First-principles data

PBEsol run on BaSrNBr (space group P2/m, no. 10) finished: mean nearest-neighbour (NN) distance of strontium for a coordination number of 3 = 2.671 Å, mean nearest-neighbour (NN) distance of barium for a coordination number of 3 = 2.717 Å